Computed values

Compound, Case, Method, Remark, q_Bader of the reacting Si atom at the transition state [e], q_Bader of the reacting O atom at the transition state [e], q_Bader of the reacting C atom at the transition state [e], q_Bader of the reacting H atom at the transition state [e]
"dehydrated surface of amorphous SiO2 bearing strained, exposed Si centers and 1.4 free OH groups per square nanometer", "reaction Ru(EtCp)2 → RuC14H17* + H* (Ru(EtCp)2 = bis(ethylcyclopentadienyl)ruthenium) at a full inhibitor layer of aniline (bound by aniline → C6H6N* + H*; 1.4 per nm²), in-plane cell area 1.45 nm²", r2SCAN+rVV10, one patch of a glass that a learned potential made; the slab has a lower form, 3.29, -1.58, -0.55, 0.31